tetragonal PdIn$_{4}$ in P4/mmm
functional: DFT (r2SCAN)
Pd-4d N(E$_{F}$) per eV per Pd atom: 0.17
In-5s N(E$_{F}$) per eV per In atom: 0.068
In-5p N(E$_{F}$) per eV per In atom: 0.39

monoclinic AgCd$_{3}$Br$_{8}$ in C2/m
functional: r2SCAN+rVV10
Ag-4d N(E$_{F}$) per eV per Ag atom: 0.39
Cd-4d N(E$_{F}$) per eV per Cd atom: 0.001
Br-4p N(E$_{F}$) per eV per Br atom: 0.15

tetragonal Ni$_{2}$Pt$_{3}$Cu in P4/mmm
functional: DFT (r2SCAN)
Ni-3d N(E$_{F}$) per eV per Ni atom: 1.18
Pt-5d N(E$_{F}$) per eV per Pt atom: 0.56
Cu-3d N(E$_{F}$) per eV per Cu atom: 0.27

rhombohedral Cs$_{2}$Sc$_{7}$CCl$_{18}$ in R$\bar{3}$
functional: r2SCAN+rVV10
Sc-3d N(E$_{F}$) per eV per Sc atom: 1.42
C-2p N(E$_{F}$) per eV per C atom: 0.001
Cl-3p N(E$_{F}$) per eV per Cl atom: 0.047

hexagonal Y$_{5}$Te$_{3}$ in P6$_{3}$/mcm
functional: r2SCAN+rVV10
Y-4d N(E$_{F}$) per eV per Y atom: 0.70
Te-5s N(E$_{F}$) per eV per Te atom: 0.007
Te-5p N(E$_{F}$) per eV per Te atom: 0.055

hexagonal LaIrSb in P$\bar{6}$2m
functional: DFT (r2SCAN)
La-5d N(E$_{F}$) per eV per La atom: 0.52
La-4f N(E$_{F}$) per eV per La atom: 0.078
Ir-5d N(E$_{F}$) per eV per Ir atom: 0.68
Sb-5s N(E$_{F}$) per eV per Sb atom: 0.092
Sb-5p N(E$_{F}$) per eV per Sb atom: 0.48

orthorhombic Pt$_{5}$Cu in Cmmm
functional: DFT (r2SCAN)
Pt-5d N(E$_{F}$) per eV per Pt atom: 0.93
Cu-3d N(E$_{F}$) per eV per Cu atom: 0.30

tetragonal SrRh$_{2}$GeAs in I4mm
functional: DFT (r2SCAN)
Sr-4d N(E$_{F}$) per eV per Sr atom: 0.37
Rh-4d N(E$_{F}$) per eV per Rh atom: 0.67
Ge-4s N(E$_{F}$) per eV per Ge atom: 0.034
Ge-4p N(E$_{F}$) per eV per Ge atom: 0.22
As-4s N(E$_{F}$) per eV per As atom: 0.021
As-4p N(E$_{F}$) per eV per As atom: 0.41

tetragonal Ba$_{2}$PdZn$_{4}$Si$_{3}$ in P$\bar{4}$m2
functional: DFT (r2SCAN)
Ba-5d N(E$_{F}$) per eV per Ba atom: 0.26
Pd-4d N(E$_{F}$) per eV per Pd atom: 0.17
Zn-3d N(E$_{F}$) per eV per Zn atom: 0.012
Si-3p N(E$_{F}$) per eV per Si atom: 0.38

trigonal Nb$_{3}$V$_{4}$W$_{2}$ in P$\bar{3}$m1
functional: DFT (r2SCAN)
Nb-4d N(E$_{F}$) per eV per Nb atom: 0.87
V-3d N(E$_{F}$) per eV per V atom: 1.32
W-5d N(E$_{F}$) per eV per W atom: 0.67

tetragonal Cu$_{12}$ZnGe$_{3}$ in P4/mmm
functional: DFT (r2SCAN)
Cu-3d N(E$_{F}$) per eV per Cu atom: 0.11
Zn-3d N(E$_{F}$) per eV per Zn atom: 0.008
Ge-4s N(E$_{F}$) per eV per Ge atom: 0.085
Ge-4p N(E$_{F}$) per eV per Ge atom: 0.51

monoclinic Y$_{2}$Sc$_{3}$Sn$_{4}$ in P2$_{1}$/c
functional: DFT (r2SCAN)
Y-4d N(E$_{F}$) per eV per Y atom: 0.48
Sc-3d N(E$_{F}$) per eV per Sc atom: 0.72
Sn-5s N(E$_{F}$) per eV per Sn atom: 0.016
Sn-5p N(E$_{F}$) per eV per Sn atom: 0.24

monoclinic Ag$_{2}$AuGa$_{8}$ in C2/m
functional: DFT (r2SCAN)
Ag-4d N(E$_{F}$) per eV per Ag atom: 0.057
Au-5d N(E$_{F}$) per eV per Au atom: 0.095
Ga-4s N(E$_{F}$) per eV per Ga atom: 0.090
Ga-4p N(E$_{F}$) per eV per Ga atom: 0.25

rhombohedral Cr$_{2}$GeC in R$\bar{3}$m
functional: DFT (r2SCAN)
Cr-3d N(E$_{F}$) per eV per Cr atom: 0.89
Ge-4s N(E$_{F}$) per eV per Ge atom: 0.038
Ge-4p N(E$_{F}$) per eV per Ge atom: 0.38
C-2p N(E$_{F}$) per eV per C atom: 0.093

tetragonal Ti$_{3}$CoZn$_{2}$ in P4/mmm
functional: DFT (r2SCAN)
Ti-3d N(E$_{F}$) per eV per Ti atom: 0.74
Co-3d N(E$_{F}$) per eV per Co atom: 0.29
Zn-3d N(E$_{F}$) per eV per Zn atom: 0.009

cubic Pd$_{3}$Bi$_{2}$Se$_{2}$ in I2$_{1}$3
functional: DFT (r2SCAN)
Pd-4d N(E$_{F}$) per eV per Pd atom: 0.13
Bi-6s N(E$_{F}$) per eV per Bi atom: 0.021
Bi-6p N(E$_{F}$) per eV per Bi atom: 0.42
Se-4p N(E$_{F}$) per eV per Se atom: 0.18

Pd5Pt4 in I4/mmm
functional: DFT (r2SCAN)
Pd-4d N(E$_{F}$) per eV per Pd atom: 1.39
Pt-5d N(E$_{F}$) per eV per Pt atom: 1.23

hexagonal BaCa$_{2}$Ga$_{2}$Al$_{3}$ in P6$_{3}$/mmc
functional: DFT (r2SCAN)
Ba-5d N(E$_{F}$) per eV per Ba atom: 0.17
Ca-3d N(E$_{F}$) per eV per Ca atom: 0.36
Ga-4s N(E$_{F}$) per eV per Ga atom: 0.016
Ga-4p N(E$_{F}$) per eV per Ga atom: 0.33
Al-3p N(E$_{F}$) per eV per Al atom: 0.22

orthorhombic Cu$_{6}$InGe in Pmm2
functional: DFT (r2SCAN)
Cu-3d N(E$_{F}$) per eV per Cu atom: 0.10
In-5s N(E$_{F}$) per eV per In atom: 0.095
In-5p N(E$_{F}$) per eV per In atom: 0.46
Ge-4s N(E$_{F}$) per eV per Ge atom: 0.084
Ge-4p N(E$_{F}$) per eV per Ge atom: 0.44

monoclinic FeCo$_{5}$ in C2/m
functional: DFT (r2SCAN)
Fe-3d N(E$_{F}$) per eV per Fe atom: 0.31
Co-3d N(E$_{F}$) per eV per Co atom: 0.72

monoclinic SrLaN$_{4}$ in C2
functional: DFT (r2SCAN)
Sr-4d N(E$_{F}$) per eV per Sr atom: 0.15
La-5d N(E$_{F}$) per eV per La atom: 0.22
La-4f N(E$_{F}$) per eV per La atom: 0.23
N-2p N(E$_{F}$) per eV per N atom: 0.55

CrB-type SrSi
functional: DFT (r2SCAN)
Sr-4d N(E$_{F}$) per eV per Sr atom: 0.35
Si-3p N(E$_{F}$) per eV per Si atom: 0.13

hexagonal Ra$_{5}$Al$_{5}$Pb in P$\bar{6}$m2
functional: DFT (r2SCAN)
Ra-6d N(E$_{F}$) per eV per Ra atom: 0.39
Al-3p N(E$_{F}$) per eV per Al atom: 0.30
Pb-6s N(E$_{F}$) per eV per Pb atom: 0.013
Pb-6p N(E$_{F}$) per eV per Pb atom: 0.23

rhombohedral Co₁₂PrB₆ in R-3m, #166
functional: DFT (r2SCAN)
Pr-5d N(E$_{F}$) per eV per Pr atom: 0.30
Co-3d N(E$_{F}$) per eV per Co atom: 0.68
B-2p N(E$_{F}$) per eV per B atom: 0.16

trigonal CaLa$_{2}$In$_{3}$ in P$\bar{3}$m1
functional: DFT (r2SCAN)
Ca-3d N(E$_{F}$) per eV per Ca atom: 0.40
La-5d N(E$_{F}$) per eV per La atom: 0.74
La-4f N(E$_{F}$) per eV per La atom: 0.11
In-5s N(E$_{F}$) per eV per In atom: 0.040
In-5p N(E$_{F}$) per eV per In atom: 0.37

Y3BiS2 in P-3m1
functional: DFT (r2SCAN)
Y-4d N(E$_{F}$) per eV per Y atom: 0.56
Bi-6s N(E$_{F}$) per eV per Bi atom: 0.005
Bi-6p N(E$_{F}$) per eV per Bi atom: 0.11
S-3p N(E$_{F}$) per eV per S atom: 0.058

LaPd9In2 in P4/mmm
functional: DFT (r2SCAN)
La-5d N(E$_{F}$) per eV per La atom: 0.33
La-4f N(E$_{F}$) per eV per La atom: 0.026
Pd-4d N(E$_{F}$) per eV per Pd atom: 0.53
In-5s N(E$_{F}$) per eV per In atom: 0.16
In-5p N(E$_{F}$) per eV per In atom: 0.12

monoclinic Sc$_{2}$AlGe in P2$_{1}$/m
functional: DFT (r2SCAN)
Sc-3d N(E$_{F}$) per eV per Sc atom: 0.91
Al-3p N(E$_{F}$) per eV per Al atom: 0.27
Ge-4s N(E$_{F}$) per eV per Ge atom: 0.008
Ge-4p N(E$_{F}$) per eV per Ge atom: 0.15

orthorhombic Sr$_{4}$PdAg$_{3}$ in Pmm2
functional: DFT (r2SCAN)
Sr-4d N(E$_{F}$) per eV per Sr atom: 0.56
Pd-4d N(E$_{F}$) per eV per Pd atom: 0.10
Ag-4d N(E$_{F}$) per eV per Ag atom: 0.025

monoclinic Sr$_{3}$Cu$_{3}$Ga in C2/m
functional: DFT (r2SCAN)
Sr-4d N(E$_{F}$) per eV per Sr atom: 0.58
Cu-3d N(E$_{F}$) per eV per Cu atom: 0.081
Ga-4s N(E$_{F}$) per eV per Ga atom: 0.041
Ga-4p N(E$_{F}$) per eV per Ga atom: 0.91

tetragonal Ta$_{2}$VB$_{2}$ in P4/mbm
functional: DFT (r2SCAN)
Ta-5d N(E$_{F}$) per eV per Ta atom: 0.24
V-3d N(E$_{F}$) per eV per V atom: 0.69
B-2p N(E$_{F}$) per eV per B atom: 0.068

orthorhombic SrPd$_{2}$Ge in Pmmn
functional: DFT (r2SCAN)
Sr-4d N(E$_{F}$) per eV per Sr atom: 0.24
Pd-4d N(E$_{F}$) per eV per Pd atom: 0.25
Ge-4s N(E$_{F}$) per eV per Ge atom: 0.045
Ge-4p N(E$_{F}$) per eV per Ge atom: 0.59